First-principles data

r2SCAN meta-GGA run on cobalt disilicide [Fm-3m, no. 225], added Cl atom, having taken the site of one Co, which it pushed off (remark: probably only metastable against splitting into two defects) finished: displacement of the Cl atom from the nearest ideal Co lattice site = 0.39 Å